Q: What does RPA@r2SCAN give for HfTiSnO6 (space group P312)?
A: The ΔH_mix relative to Ti2SnO6 (P-31m) and Hf2SnO6 (P-31m) is 12.47 meV/atom.